Calculated properties

Calculations on a sheet of SnTe2 (two layers, parallel, Te over a deeper Te) with PBE+D3(BJ) yield a unit-cell parameter a of 4.181 Å and a mean nearest-neighbour distance of 2.982 Å. Calculations on a 2D sheet of InTe (bilayer, parallel stacking, Te above a hollow site) with PBE+D3(BJ) yield a unit-cell parameter a of 4.312 Å, a mean nearest-neighbour distance of 2.823 Å, a separation of the outermost nuclei along the surface normal of 14.29 Å and a spacing d between monolayer centers in the bilayer of 8.694 Å. With GGA-PBEsol, we obtain for GeSiAs2O in Cc, no. 9 a unit-cell parameter a of 10.53 Å, a lattice constant b of 6.348 Å, a c of 6.098 Å, a calculated density of 4.343 g/cm^3, a mean nearest-neighbour distance of 1.981 Å and a conventional unit cell angle β of 90.44 degrees. With r²SCAN, we obtain for CdPbSeTe in R3m, no. 160 a unit-cell parameter a of 4.329 Å, a c of 21.20 Å, a calculated density of 7.617 g/cm^3, a mean nearest-neighbour distance of 2.987 Å and an average bond length from Te to its 6 closest atoms of 3.130 Å. With GGA-PBE, we obtain for WSiC2 in P63mc, no. 186 a unit-cell parameter a of 3.105 Å, a c of 11.28 Å, a calculated density of 8.319 g/cm^3, a mean nearest-neighbour distance of 1.942 Å and an average bond length from W to its 4 closest atoms of 2.065 Å. Calculations on a 2D sheet of ordered In0.5Ga0.5S0.5Se0.5 (two monolayers stacked with a 180° twist, sulfur above selenium) with PBE+D3(BJ) yield a unit-cell parameter a of 3.814 Å, a mean nearest-neighbour distance of 2.507 Å, a separation of the outermost nuclei along the surface normal of 13.73 Å and a spacing d between monolayer centers in the bilayer of 8.703 Å. With PBE+D3(BJ), we obtain for a 2D sheet of HfSeTe (bilayer, 0° twist, Te atop Te) a unit-cell parameter a of 3.803 Å, a mean nearest-neighbour distance of 2.737 Å, a separation of the outermost nuclei along the surface normal of 9.774 Å and a spacing d between monolayer centers in the bilayer of 6.394 Å. With PBE+D3(BJ), we obtain for a 2D sheet of Bi3N4 (2L, θ = 0°, N aligned over a deeper N atom) a unit-cell parameter a of 3.514 Å, a mean nearest-neighbour distance of 2.314 Å, a separation of the outermost nuclei along the surface normal of 18.55 Å and a spacing d between monolayer centers in the bilayer of 10.46 Å. Calculations on calcite-type ScBO3 in R-3c, no. 167 with GGA-PBEsol yield a unit-cell parameter a of 4.765 Å, a c of 15.22 Å, a calculated density of 3.455 g/cm^3, a mean nearest-neighbour distance of 1.531 Å and an average bond length from Sc to its 6 closest atoms of 2.121 Å. Measurements on ScBO3 (R-3c) find a = 4.75, c = 15.27 Å (calcite type) and a density of 3.45 g/cm³ (calcite type). With GGA-PBEsol, we obtain for FeRuTaSc in P4mm, no. 99 a unit-cell parameter a of 3.089 Å, a c of 6.242 Å, a calculated density of 10.67 g/cm^3, a mean nearest-neighbour distance of 2.648 Å and an average bond length from Ta to its 8 closest atoms of 2.635 Å. With PBE+D3(BJ), we obtain for a 2D sheet of WS2 (two monolayers stacked with a 180° twist, sulfur above tungsten) a unit-cell parameter a of 3.156 Å, a mean nearest-neighbour distance of 2.409 Å, a separation of the outermost nuclei along the surface normal of 9.236 Å and a spacing d between monolayer centers in the bilayer of 6.084 Å. Calculations on a 2D sheet of HfSSe (bilayer, 180° twist, S on top of S) with PBE+D3(BJ) yield a unit-cell parameter a of 3.665 Å, a mean nearest-neighbour distance of 2.582 Å, a separation of the outermost nuclei along the surface normal of 9.064 Å and a spacing d between monolayer centers in the bilayer of 6.032 Å. With PBE+D3(BJ), we obtain for a sheet of GeScSbSe4 (two layers, turned 180°, Se over Sb) a unit-cell parameter a of 3.864 Å, a mean nearest-neighbour distance of 2.673 Å, a separation of the outermost nuclei along the surface normal of 22.74 Å and a spacing d between monolayer centers in the bilayer of 12.84 Å. With PBE+D3(BJ), we obtain for a 2D sheet of CdI2 (bilayer, one layer rotated by 180°, I over deeper-lying I) a unit-cell parameter a of 4.239 Å, a mean nearest-neighbour distance of 2.999 Å, a separation of the outermost nuclei along the surface normal of 10.33 Å and a spacing d between monolayer centers in the bilayer of 6.862 Å. With PBE+D3(BJ), we obtain for a 2D sheet of HfSe2 a unit-cell parameter a of 3.733 Å, a mean nearest-neighbour distance of 2.675 Å and a separation of the outermost nuclei along the surface normal of 3.170 Å. Calculations on cubic AlLaO3 in Pm-3m with r²SCAN yield a unit-cell parameter a of 3.787 Å, a calculated density of 6.539 g/cm^3, a mean nearest-neighbour distance of 2.050 Å and an average bond length from La to its 12 closest atoms of 2.678 Å. In experiments on it, a = 3.792 Å (cubic, cubic cell). In experiments on AlLaO3 (pseudocubic perovskite, R-3c), the density is 6.51 g/cm³ (single crystal, 298 K).